Compound & Symmetry & Case & Method & Remark & Result \\
\hline
MgSn2P2 & Cmc21 & - & DFT (PBEsol) & without LO-TO splitting & highest zone-center phonon 360 cm⁻¹ \\
ThCr2Si2-type GdIr₂Si₂ & - & +2% biaxial strain in the (001) plane & HSEsol & - & volume 17 Å³ per atom \\